Crystal & System & Functional & Remark & Quadrupolar coupling constant of ⁹¹Zr [MHz] & Asymmetry parameter η \\
\hline
monoclinic zirconia & Os replacing Zr, charge -3, spin 1/2, about C1 symmetry, nucleus: Zr with 7 O at 2.06 to 2.22 Å, 3.55 Å from the atom with the most spin & hybrid DFT (HSE06) & not checked against measurements; this charge is never the stable one & -18.0 & 0.45 \\